DFT results

When tetragonal KNiCrF6 in P4_2/mmc is calculated with DFT-PBE, the magnetization M is 0.56 Bohr magnetons per atom.
When AuBS2 in Ibam is calculated with HSEsol, the calculated bandgap energy is 0.28 eV.
When hexagonal K3Bi2(PO4)3 in P6_3/m is calculated with DFT-r2SCAN, the mass per unit volume is 4.60 g/cm³, the E_compound − E_competing phases is 55 meV atom⁻¹ and the E_coh per atom is 4.77 eV/atom.
We ran DFT-PBE on orthorhombic NdNiGa in Pnma and found that its incompressibility is 81 GPa.